Simulation summary

DFT-HSE06 gives a pair made of tungsten at the hafnium position and aluminum at the zirconium position in ordered Hf$_{0.5}$Zr$_{0.5}$O$_{2}$ (Pc, monoclinic) (spin-1/2 center of approximate C1 symmetry in the 0 charge state, polar o-phase, Hf and Zr ordered on alternate (001) planes) a net spin on all the Al atoms of 0.00 electrons, a net spin on all the Hf atoms of 0.02 electrons, a net spin on all the O atoms of 0.21 electrons, a net spin on all the W atoms of 0.75 electrons and a net spin on all the Zr atoms of 0.02 electrons. DFT-HSE06 gives O-site N near the a-HfO$_{2}$/a-In$_{3}$GaZn$_{2}$O$_{8}$ interface (z = 6.4 Å into a-In$_{3}$GaZn$_{2}$O$_{8}$ (z = 0 at interface 1), bonding neighbors: 1 Ga, 2 In, 1 Zn) (remark: one site in one model; the glass itself may hold the carrier; includes a wider rearrangement of the stack; not converged with the cell's size; its depth differs with its charge; this method missed its lab check) a transition level above valence band of amorphous In3GaZn2O8 (+4/+2) of 1.34 eV, a transition level below conduction band of amorphous In3GaZn2O8 (+4/+2) of 0.92 eV, a transition level above valence band of amorphous HfO2 (+4/+2) of 1.50 eV and a transition level below conduction band of amorphous HfO2 (+4/+2) of 4.05 eV. RPBE//r2SCAN+rVV10 gives the reaction NH3(g) → N(surface) + 3/2 H2(g) on initially unpassivated iridium (100) surface with nitrogen adsorbed to an areal density of 13.6 atoms/nm² (periodic surface cell, 1.18 nm² in area) (remark: r2SCAN+rVV10 missed its lab check; a rebuilt layer, which a real surface needn't reach) a mean reaction energy (from zero up to this coverage) of 1.63 eV. r2SCAN + one-dimensional multiphonon theory with HSE06 coupling predicts that chlorine at the arsenic position in ZB gallium arsenide (spin magnetic moments of 0 and 1 μB in charge states +2 and +1, respectively) (remark: one charge is never the lowest (negative U); one charge would lose its carrier to a band; from an extrapolated curve; such values missed their lab check badly, and real capture can be far faster) has a direct multiphonon capture cross-section at 300 K (hole capture at charge +1) of 6e-18 cm². DFT-PBEsol gives zinc blende AlN with Sr on 25% of the cation sites and Sn on 25% of the cation sites (stress-free, one quasi-random Al24Sr12Sn12N48 cell) (remark: not checked against measurements) an energy relative to the wurtzite phase of 85.7 meV per formula unit. RPBE on r2SCAN geometries gives Si migration by the vacancy mechanism in Au (Fm-3m) (on Au's site, paired with a vacancy of Au) (remark: not checked against measurements) a top of the highest hop in which the guest moves (above the lowest guest-vacancy pair) of 0.06 eV. r2SCAN+rVV10 with HSE06 band edges gives platinum at the aluminum position in ordered AlSb$_{0.75}$As$_{0.25}$ (P$\bar{4}$3m, cubic) (ordered alloy, under the most favorable growth conditions for the defect, Δμ_Pt = -1.91 eV and Δμ_Al = -0.48 eV relative to the elemental phases) (remark: the defect may not keep this charge in a larger cell; not checked against measurements) a formation energy with Fermi level at valence band top (charge +2) of 3.13 eV. optB88-vdW on rev-vdW-DF2 geometries gives an ordered monolayer of the carboxylic acid C19H38O2 (R-COOH → RCOO* + ½ H2, R = octadecyl) on clean Pd(111) (grafting density 4.36 molecules/nm², 2 per simulation cell) (remark: not checked against measurements; r2SCAN+rVV10's magnetism here may be an artefact) a reaction energy per molecule (from the uncoated surface and the gas, negative if favourable) of -2.49 eV. DFT-r2SCAN predicts that a Zn atom (bonded to 4 O; 3.02 Å from the defect) at an O vacancy with one H 2.1 Å away (charge -1; as H on metal; the missing O was bonded to 2 Ga and 1 Zn; the metals nearest to the vacant site are Ga at 1.4 Å, Ga at 1.4 Å, Zn at 1.9 Å, Ga at 3.8 Å and In at 3.8 Å) in low-density non-crystalline InGaZnO$_{4}$ (mass density 5.24 g/cm³) (remark: such values missed their lab check; a learned potential made the glass; metals trap two of the electrons, and in HSE06 such forms are almost never as stable as charge +1; the sign means little, as η is near 1) has a quadrupole coupling C_Q of ⁶⁷Zn of 24.0 MHz and a field-gradient asymmetry η of 0.91. DD-PBE0 on HSE06 geometries predicts that a pair made of lutetium at the hafnium position and aluminum at the hafnium position in monoclinic hafnium oxide (charge -1, spin 1/2, about C1 symmetry, nucleus: Hf with 7 O at 2.03 to 2.28 Å, 3.72 Å from the atom with the most spin) (remark: this charge is never the stable one) has a net spin on the atom (in its Voronoi cell) of 0.000 electrons. rev-vdW-DF2 gives an ordered monolayer of the amine C12H27N (R-NH2 → RNH2*, R = dodecyl) on bare Ag(111) (4.63 molecules per nm², 1 per cell) (remark: not checked against measurements) a reaction energy per molecule (from the uncoated surface and the gas, negative if favourable) of -1.37 eV, a reaction energy per area (from the uncoated surface and the gas, negative if favourable) of -6.3 eV/nm² and a work function of the uncoated surface of 4.77 eV. B3LYP-D4/C-PCM with no outer waters gives [Pt(C$_{2}$H$_{4}$NO$_{2}$)(OH)$_{3}$(H$_{2}$O)] in water (octahedral, singlet, ligand bound by 1 amine N and 1 carboxyl O; ligand, in any protonation state: glycinate) a highest harmonic wavenumber of 3761 cm-1. DD-RSH-CAM gives silicon at the antimony position in stibnite antimony trisulfide (Pnma, orthorhombic) (Wyckoff 4c, CN = 5 (S), d$_{avg}$ = 2.70 Å) (remark: this method missed its lab check) a transition level above valence band (+1/-1) of 1.42 eV and a transition level below conduction band (+1/-1) of 0.39 eV. r2SCAN+rVV10 predicts that the reaction Si-O + NH3 → Si-NH2 + H-O of one molecule with one Si-O bond in non-crystalline Y$_{2}$Si$_{2}$O$_{7}$ (one 1.65 Å bond screened for low product energy, nearest neighbours 4 O for the attacked Si and 1 Si plus 2 Y for the leaving O, whose remaining bonds lie 92° and 122° from this one) (remark: a learned potential made the glass; other bonds change too; rough, as the saddle's unstable mode wasn't resolved) has a zero-point correction to the transition-state energy (relative to the free gas and the empty glass) of 0.11 eV. DFT-PBEsol gives the band of the antisymmetric C-H stretch of CH3 bonded to Si (3 modes per cell) at the reacting site after the step SiMe3* → SiMe2* + Me* (earlier: SiMe3(NMe2) dissociates at its bond to NMe2) on clean Ru(0001) (computational cell 1.0 nm² in area) (remark: such values missed their lab check in r2SCAN+rVV10; the product may have lower forms) a harmonic wavenumber (intensity-weighted mean) of 3037 cm-1. RPBE on r2SCAN geometries gives dissolved Rh in ZrB2 (P6/mmm) (rich limits set by the pure elements or spontaneous vacancies, ignoring other compounds) (remark: not checked against measurements; may not be converged with the cell's size; this route is in doubt) an equilibrium activation energy of diffusion as an interstitial, from its most stable site (Zr-rich) of 7.56 eV and an equilibrium activation energy of diffusion as an interstitial, from its most stable site (B-rich) of 8.68 eV. DFT-r2SCAN gives an O atom (bonded to 1 In and 2 Ga; 3.06 Å from the defect) at an O vacancy (charge +2; the missing O was bonded to 1 In and 2 Ga; nearest metals Ga at 2.2 Å, In at 2.3 Å, Ga at 2.7 Å, Ga at 2.9 Å and Ga at 3.3 Å) in a-In-Ga-O (cation ratio In:Ga = 1:5) (remark: not checked against measurements; a learned potential made the glass; without the cell's charged background, about 0.2 eV higher per unit of positive charge; with the core hole its sign may differ) an initial-state O 1s binding-energy shift (relative to its element's mean in the defect-free film) of 0.79 eV and an initial-state O 1s binding-energy shift (relative to the same atom without the defect) of 0.43 eV. ωB97M-V//ωB97X-D3(BJ) predicts that the gas-phase dissociation Y(NH2)(NEtMe)2⁺ (rearranged) → Y(NH2)(NEtMe) + NEtMe⁺ (rearranged) (remark: not checked against measurements) has a dissociation energy at 0 K of 2.05 eV. DFT-HSE06 gives a pair made of the gallium vacancy and zirconium at the gallium position in beta-gallium oxide (C2/m, monoclinic) (lowest-energy structure taken separately for each charge) (remark: its two charges lie on unlike sites or axes; not checked against measurements) a transition level above valence band (0/-2) of 1.84 eV, a pressure coefficient of the transition level's height above the valence band (0/-2) of 15 meV/GPa and a pressure coefficient of the transition level's depth below the conduction band (0/-2) of 31 meV/GPa. DFT-HSE06 predicts that an O atom (bonded to 3 Al at 1.75 to 1.89 Å; 2.7 Å from the defect's centre; 2.6 Å into the amorphous Al2O3 from the interface) at an O vacancy with 2 N in place of 2 O beside it (charge +2; 0.6 Å into the amorphous Al2O3 from the interface) in a stack of amorphous InGaZnO$_{4}$ capped with amorphous Al$_{2}$O$_{3}$ (remark: one small model of the interface; includes a wider rearrangement of the stack; an unsure alignment; atoms move off their sites) has an intrinsic-atomic-orbital (IAO) charge of O (ground state) of -0.88 e. DFT-HSE06 predicts that a pair made of interstitial hydrogen and oxygen at the nitrogen position in hexagonal boron nitride (at the measured lattice, charge +1, spin 1/2, about Cs symmetry, nucleus: B with 3 N at 1.44 to 1.46 Å, 2.35 Å from the atom with the most spin, mean of 2 alike) (remark: in a test radical the isotropic part was over 25% off the all-electron value) has an isotropic ¹¹B hyperfine coupling a of -3.68 MHz and an axial ¹¹B hyperfine coupling b (A∥ = a + 2b) of 1.18 MHz. BEEF-vdW on rev-vdW-DF2 geometries predicts that an ordered monolayer of the phosphonic acid C12H27O3P (R-PO(OH)2 → RPO3H* + ½ H2, R = dodecyl) on clean Ti(0001) (grafting density 3.85 molecules/nm², 2 per simulation cell) (remark: not checked against measurements; r2SCAN+rVV10's magnetism here may be an artefact) has a work function of the uncoated surface of 4.53 eV. DD-r2SCAN predicts that a pair made of selenium at the phosphorus position and cadmium at the indium position in zinc-blende indium phosphide (F$\bar{4}$3m, cubic) (lowest-energy structure taken separately for each charge) has a relaxation volume (charge 0) of 6.4 Å³, a slope of the formation energy with tensile biaxial strain in the (001) plane (charge 0) of -26 meV/%, a slope of the formation energy with tensile strain under uniaxial stress along [110] (charge 0, minimum over orientations) of -15 meV/% and a slope of the formation energy with tensile strain under uniaxial stress along [110] (charge 0, maximum over orientations) of -11 meV/%. rev-vdW-DF2//r2SCAN+rVV10 predicts that the reaction Cu* + 2 HCl(g) + 2 NH3(g) → Cu vacancy holding 2 H + CuCl2(NH3)2(g) at a top Cu atom (originally bonded to 3 O) on CuO (111) surface, no adsorbates (periodic surface cell, 1.39 nm² in area) (remark: not checked against measurements; another spin state is close in energy; its electronic state is in doubt; r2SCAN+rVV10 distorts this crystal's cell) has an overall reaction energy per atom removed of -2.24 eV. DFT-HSE06 gives As_In point defect close to the HfO$_{2}$/InAs(001) interface, In-terminated on the InAs side (6.7 Å into the InAs from interface 2, the lower cation-terminated (001) face of InAs against HfO2, at a site bonded to 4 As) (remark: one site in one model; this method missed its lab check) an isotropic As-75 hyperfine coupling of the atom with the most spin (charge state +1) of 224.3 MHz. DFT-PBEsol predicts that Nd-substituted polar orthorhombic ZrO$_{2}$ with Nd on 6.25% of cation sites and 1.56% of the O sites vacant to compensate it (coherent with the (001) plane of the polar phase at -2% biaxial strain, in its own most stable orientation, one SQS supercell (Zr$_{30}$Nd$_{2}$O$_{63}$)) (remark: not checked against measurements) has a shortest edge of the pseudocubic cell of 4.972 Å, a middle edge of the pseudocubic cell of 5.173 Å and a longest edge of the pseudocubic cell of 5.302 Å. DFT-PBEsol gives wurtzite AlN with Mg on 16.7% of the cation sites and Zr on 16.7% of the cation sites ((0001) film at 0% biaxial strain, one quasi-random Al32Mg8Zr8N48 cell, uniform polarization reversal through the layered hexagonal structure) (remark: not checked against measurements) a switching barrier of 219.1 meV per formula unit, an energy of the reversed state relative to the start, with the dopants left in place of -6.1 meV per formula unit and a spontaneous polarization (half the charge switched along c) of 113.4 μC/cm². r2SCAN+rVV10 predicts that a shorted parallel-plate capacitor made of (0001)-oriented WZ Al$_{0.67}$Sc$_{0.33}$N and (111)-oriented, titanium-terminated TiN electrodes (8 cation planes thick, ordered alloy with zigzag chains of the minority cation, rock-salt TiN strained to the film, abrupt single-domain model, Mo replacing the metal in the electrode's first plane at the top interface, P pointing away from the top interface) (remark: the same calculation in HSE06 missed its lab check; the electrode is strained by up to 5.6%; an electrode reconstructed) has an electron barrier (interface that the polarization points away from) of 0.88 eV, an electron barrier (interface that the polarization points toward) of 1.70 eV, a hole barrier (interface that the polarization points away from) of 2.48 eV and a hole barrier (interface that the polarization points toward) of 1.66 eV. DD-RSH-CAM gives K on Pb's site in rock-salt PbSe (Fm-3m) (remark: this method missed its lab check) a highest stable charge of 0.00 e and a lowest stable charge of -1 e. ωB97M-V/SMD//B3LYP-D4 predicts that the aqueous oxidation of the Si-C bond of SiF3-CH2SiH3 (a cluster model of SiC or SiCO) by H2O2 with F⁻ (3 further explicit waters, etchant at 1 mol/L, its parts already together, multistep oxidation) (remark: this method missed its lab check; probably too high, as this functional overestimates saddles with a long O-O bond) has an electronic energy of the third transition state relative to the separated reactants (C-O forms, Si-C breaks and O-O breaks) of 31.2 kJ/mol. DFT-r2SCAN predicts that a Ge vacancy near the HfO$_{2}$/Ge(001) interface (at a depth of 4.7 Å in the Ge from interface 1, between its upper (001) surface and HfO$_{2}$, site bound to 4 Ge) (remark: one site in one model; not converged with the cell's size; the same calculation in HSE06 missed its lab check) has a transition level above valence band of Ge (-1/-2) of 0.02 eV. rev-vdW-DF2 gives a nearest-neighbor C_Se–C_Se pair on opposite sides of a free-standing 2H-WSe$_{2}$ monolayer a most stable charge with Fermi level in mid gap of -1 e.